Calculations on a neutral In vacancy (site 3 of 3) in Ag2In5 (space group C2/m) (28-atom cell) with r2SCAN yield a mean radial displacement of the defect's first coordination shell (positive outward) of -0.178 angstrom and a maximum atomic displacement in the host lattice of 1.397 angstrom.